DFT results

According to r2SCAN, Ti₄ON₄(001) in Cm, No. 8 has a specific surface energy of 1.16 J m⁻². At the r2SCAN level, the (011) surface plane of Mg₂SiO₄ (dimagnesium silicate) in Pbam, No. 55 shows a specific surface energy of 1.37 J m⁻². At the r2SCAN+rVV10 level, the (010) surface plane of Mg₄Si₂O₇(NH₂)(OH) in Cm, No. 8 shows a specific surface energy of 1.16 J m⁻². According to r2SCAN, Y₄Mn₃Al₅(202̄1) in P6̄m2, No. 187 has a specific surface energy of 1.40 J m⁻². According to r2SCAN, the (001) surface plane of CrSi₂ (chromium disilicide) in I4/mmm, No. 139 (spin-paired calculation) has a specific surface energy of 2.62 J m⁻². At the r2SCAN+rVV10 level, the (112̄0) surface plane of CoO(OH) (cobalt(III) oxide hydroxide) in R3m, No. 160 (spin-paired calculation) shows a specific surface energy of 2.46 J m⁻². According to r2SCAN+rVV10, the (310) surface of BaMgSb2 in Pnma has a specific surface energy of 0.66 J m⁻². According to r2SCAN, the (105) surface of BaAu2S2 in I41/amd has a specific surface energy of 0.51 J m⁻². At the r2SCAN level, the (101̄) surface plane of CoSi (cobalt monosilicide) in P2₁/c, No. 14 (spin-paired calculation) shows a specific surface energy of 1.98 J m⁻². According to r2SCAN, Hf₃Ti₄Fe₁₆In(111) in P4̄3m, No. 215 has a specific surface energy of 2.62 J m⁻². At the r2SCAN+rVV10 level, the (110) surface plane of VTe₂ (vanadium(IV) telluride) in Pnnm, No. 58 shows a specific surface energy of 0.83 J m⁻². According to r2SCAN, MnFeCo(0001) in P3̄m1, No. 164 has a specific surface energy of 1.92 J m⁻². According to r2SCAN+U, the (010) surface of V2SiO4 in Pnma has a specific surface energy of 1.18 J m⁻². According to r2SCAN+rVV10, Cu₃ZnTe₄(114) in I4̄2m, No. 121 has a specific surface energy of 0.47 J m⁻². According to r2SCAN, Na₂Zn₂O₃(110) in P4₁2₁2, No. 92 (remark: perhaps lowered by a distortion) has a specific surface energy of 0.67 J m⁻². At the r2SCAN+rVV10 level, the (401) surface of InSn3Sb in C2/m shows a specific surface energy of 0.60 J m⁻². At the r2SCAN+rVV10 level, Cs₂SrCdI₆(101̄1) in P3̄m1, No. 164 shows a specific surface energy of 0.19 J m⁻². At the r2SCAN level, the (201) surface of zeta-V2O5 in C2/m shows a specific surface energy of 0.17 J m⁻². At the r2SCAN level, Cs₃₅Au₃₆(213̄0) in P6̄m2, No. 187 shows a specific surface energy of 0.24 J m⁻². According to r2SCAN+U, MnFeRuO₆(21̄1̄2) in P312, No. 149 has a specific surface energy of 1.22 J m⁻². At the r2SCAN level, the (0001) surface of MoRe3C2 in P-6m2 shows a specific surface energy of 3.61 J m⁻². According to r2SCAN, the (130) surface of YMgCu4 in Cmmm has a specific surface energy of 1.34 J m⁻². According to r2SCAN+rVV10, Sr₂CdAs₂(021) in Cmc2₁, No. 36 (remark: may be polar) has a specific surface energy of 0.90 J m⁻². At the r2SCAN level, Mn₄Os₂Zn₂C(001) in P4/mmm, No. 123 shows a specific surface energy of 1.57 J m⁻².